Calculated properties

Si<sub>2</sub>N<sub>2</sub>O with an amorphous structure, reaction Si-N + HCl → Si-Cl + H-N of one molecule with one Si-N bond, one 1.72 Å bond picked for low TS energy and forming Si–N–Si angles of 87° and 122°, with 1 O and 3 N on the attacked Si and 3 Si on the leaving N | r²SCAN on r²SCAN+rVV10 geometries (remark: the same calculation in r2SCAN+rVV10 missed its lab check on reaction energies; a learned potential made the glass; the attacked bond doesn't fully break) | E(product) − E(empty glass) − E(free molecule): 0.49 eV
tetragonal rutile SnO<sub>2</sub>, substitutional technetium impurity at the tin site, energetically preferred configuration in each charge state | DD-r²SCAN (remark: not checked against measurements) | relaxation volume (charge state +1, electron reservoir at the VBM): -4.6 Å3 | relaxation volume for q = +1, E<sub>F</sub> at the CBM: 4.0 Å3
surface-hydroxylated m-HfO<sub>2</sub>(001) (7.6 OH_br/nm²), Cl atom (in Cl2Hf; bonded to Hf, and to Hf of the surface; accepting an H bond from O) of the adsorbed product of the step O-H* + O-HfCl3* → (O)2HfCl2* + HCl (earlier: HfCl4 binds at O-H and loses Cl as HCl), θ = 0.95 nm⁻² | r²SCAN ΔSCF on r²SCAN+rVV10 geometries (remark: its lab check passed, but had no case like this; the product may have lower forms) | Cl 2p3/2 binding energy (referenced to the vacuum level of the adsorbate-free surface, calibrated to one measured line): 204.08 eV
amorphous mixed oxide of indium, gallium and zinc in the atomic proportions 1:3:6, In atom (bonded to 5 O at 2.07 to 2.34 Å), quenched sample no. 7, free of defects | LAK on r²SCAN geometries (remark: such values missed their lab check, which had only other elements; a learned potential made the glass) | ¹¹⁵In C_Q: 217 MHz
zinc-blende AlAs [F-43m], Ge migration by the interstitial mechanism, path: the lowest for long-range travel, charge +2 | DFT-r2SCAN (remark: not checked against measurements) | activation energy for migration under hydrostatic strain, volume change -1.5%: 1.652 eV | activation energy for migration under hydrostatic strain, volume change +1.5%: 1.547 eV | E<sub>m</sub> at -2% biaxial (001) in-plane strain, most favourable orientation: 1.650 eV | E<sub>m</sub> at +2% biaxial (001) in-plane strain, most favourable orientation: 1.504 eV | diffusion barrier for the most favourable orientation under uniaxial [110] loading, strain -1%: 1.581 eV | diffusion barrier for the most favourable orientation under uniaxial [110] loading, strain +1%: 1.544 eV
amorphous mixed oxide of indium, gallium and zinc in the atomic proportions 5:1:6, O atom (neighbours Ga at 1.85 Å (which has 4 O), Zn at 2.10 Å (4 O), Zn at 2.11 Å (4 O), In at 2.48 Å (6 O); 1.64 Å from the defect) at an O vacancy (charge +2; the missing O was bonded to 1 In, 1 Ga and 2 Zn; nearest metals Zn at 1.9 Å, Zn at 2.2 Å, Ga at 2.4 Å, In at 2.6 Å and Zn at 3.1 Å), 1 eV line broadening, absolute energy scale set by the measured peak of ZnO | LAK with a full core hole on r²SCAN geometries (remark: such values missed their lab check; a learned potential made the glass) | photon energy at which the O K-edge absorption cross section first reaches 0.25 Mb: 531.82 eV | centroid energy of the O K-edge absorption spectrum between 528 and 548 eV: 538.15 eV | position of the 1st of 3 absorption peaks at the O K edge: 533.6 eV | O K-edge XAS peak position (peak 2 of 3): 535.9 eV | energy of the 3rd of 3 peaks in the O K-edge XAS spectrum: 538.8 eV
Hg-substituted InP (F-43m, 1.56% Hg occupancy on the In site, 3.1×10²⁰ cm⁻³), ordered neutral dopants, r2SCAN+rVV10 lattice parameters of the pristine host, spin-orbit coupling neglected | DFT-r2SCAN (remark: the same calculation in HSE06 missed its lab check) | calculated shift in band-gap energy when the undoped host is given as many holes, balanced by a uniform negative background charge: 0.006 eV | blue shift of the absorption edge of the undoped host at the same hole concentration in jellium: 0.219 eV | m*<sub>h</sub>,opt of the undoped host at matched carrier density with jellium compensation: 0.497 m_0 | unscreened plasmon energy of the undoped host at matched hole density in a homogeneous neutralizing background: 0.922 eV
reaction Rh(hfac)(CO)2* → Rh(CF3C(O)CC(CF3)O)(CO)2* + H* on Rh(211) precovered with 10.1 H per nm², 1.78 nm² cell, hfac: hexafluoroacetylacetonate | rev-vdW-DF2 (remark: this method missed its lab check on clean surfaces' barriers; the barrier may be far too high, as the path may not begin at the reactant's lowest pose) | activation energy from the adsorbed reactant: 1.21 eV | E<sub>TS</sub> relative to the gas-phase reactant: -1.74 eV
α-In<sub>2</sub>Se<sub>3</sub>-type monolayer GaInS<sub>3</sub> (S-Ga-S-In-S, bottom to top), AbBaC-stacked polar form on the polar form's lattice, the polar form being the one with its fourfold metal below | DFT (LDA) (remark: not checked against measurements) | total energy minus that of the polar structure: 5.05 meV per 5-atom cell
bare (111)-oriented Ir, band of the antisymmetric deformation of CH3 bonded to Ir (2 modes per cell) at the reacting site before the step Me* + H* → CH4 (earlier: CH4 dissociates at a bond to H), simulation cell of 1.0 nm² | r²SCAN+rVV10 (remark: such values missed their lab check in r2SCAN+rVV10) | intensity-weighted ⟨ν̃_harm⟩: 1420 cm⁻¹ | harmonic freq. (deuterated, H → D): 1033 cm⁻¹
the reaction SiH2F* → SiH2* + F* on Ni/Si-terminated NiSi(010) (axes b < a < c) | rev-vdW-DF2 | length of the breaking F-Si bond in the transition state: 1.98 angstrom | ν<sub>imag</sub> of the transition state (magnitude, slab frozen): 83 cm⁻¹ | total net Bader charge of the adsorbed species in the TS geometry: -0.50 e | zero-point energy correction to the forward activation energy: 0.02 eV
amorphous In-Ga-Zn oxide (In:Ga:Zn = 3:1:1), In atom (bonded to 5 O; to 6 O without the defect; 3.86 Å from the defect) at an O vacancy holding one H (charge -1; as H on metal; the missing O was bonded to 4 In; nearest metals In at 2.1 Å, In at 2.1 Å, In at 2.5 Å, In at 2.6 Å and In at 2.8 Å) | LAK on r²SCAN geometries (remark: such values missed their lab check, which had only other elements; a learned potential made the glass; it may ionize in a larger cell; metals trap two of the electrons, and in HSE06 such forms are almost never as stable as charge +1; the sign means little, as η is near 1) | ¹¹⁵In C_Q: -190 MHz